{"compound": "gaseous Ti(NMe2)(OH)2", "system": "name: (dimethylamido)dihydroxotitanium", "method": "ωB97X-D3(BJ)", "Ti Hirshfeld charge [e]": 0.54, "q_Hirshfeld(NMe2) [e]": -0.11, "Hirshfeld (stockholder) charge on each hydroxo group [e]": -0.22, "Hirshfeld spin density on Ti": 0.99, "Hirshfeld spin density on the NMe2 ligand": -0.01, "Hirshfeld spin population per hydroxo ligand": 0.01}
{"compound": "gaseous TiBr⁺", "system": "triplet, cation of: titanium monobromide", "method": "ωB97X-D3(BJ)", "Ti Hirshfeld charge [e]": 1.07, "Br Hirshfeld charge [e]": -0.07, "Hirshfeld spin density on Ti": 1.96, "Hirshfeld spin density on Br": 0.04}
{"compound": "gaseous Ti(OMe)4(OH2)⁻", "system": "doublet, in loosely held pieces, anion of: aquatetramethoxotitanium", "method": "ωB97X-D3(BJ)", "Ti Hirshfeld charge [e]": 0.49, "Hirshfeld spin density on Ti": 0.89}
{"compound": "gaseous TiMe⁺", "system": "triplet, cation of: methyltitanium", "method": "ωB97X-D3(BJ)", "Ti Hirshfeld charge [e]": 1.08, "Hirshfeld charge on the CH₃ ligand [e]": -0.08, "Hirshfeld spin density on Ti": 2.00, "Hirshfeld spin population on CH₃": 0.01}
{"compound": "gaseous TiCl4(NMe3)⁺", "system": "doublet, in loosely held pieces, cation of: tetrachloro(trimethylamine)titanium", "method": "ωB97X-D3(BJ)", "Ti Hirshfeld charge [e]": 0.43, "lowest net atomic charge on Cl from Hirshfeld population analysis [e]": -0.10, "highest net charge on an individual chlorine atom from Hirshfeld population analysis [e]": -0.03, "Hirshfeld spin density on Ti": 0.00, "Hirshfeld N_α − N_β for each Cl atom": 0.00}
{"compound": "gaseous Ti(OEt)3⁻", "system": "singlet, anion of: triethoxotitanium", "method": "ωB97X-D3(BJ)", "Ti Hirshfeld charge [e]": 0.11, "least positive Hirshfeld charge on one ethoxo ligand [e]": -0.38, "most positive Hirshfeld charge on one ethoxo ligand [e]": -0.36}